Simulation summary

## NaNbO3 [#160]
revPBE results
lowest optical phonon at the zone centre (negative if imaginary): 107.7 cm⁻¹

## zinc-blende GaSb [#216], -1% biaxial strain parallel to (001)
DFT-PBEsol results
lowest optical phonon at the zone centre (negative if imaginary): 226.3 cm⁻¹

## SrMg2N2 [P4mm]
AM05 results
lowest optical phonon at the zone centre (negative if imaginary): 66.87 cm⁻¹

## CuAu-ordered CuInSe2
WC results
lowest optical phonon at the zone centre (negative if imaginary): 49.36 cm⁻¹

## rock-salt LiCl [#225], -2% [111] uniaxial strain
PET-MAD-S 1.6 (machine-learned potential) results
lowest optical phonon at the zone centre (negative if imaginary): 196.2 cm⁻¹

## HfZrNb2O8 [#6]
SevenNet-l3i5 (machine-learned potential) results
remark: doubtful: it relaxed to a cell whose proportions differ from the given one's by over 8%
lowest optical phonon at the zone centre (negative if imaginary): 62.86 cm⁻¹

## Ge2SiC [#187], under 1.5 GPa pressure
GFN1-xTB (tight binding) results
lowest optical phonon at the zone centre (negative if imaginary): -202.0 cm⁻¹

## PdCoGaAl [#99]
SevenNet-l3i5 (machine-learned potential) results
lowest optical phonon at the zone centre (negative if imaginary): 66.84 cm⁻¹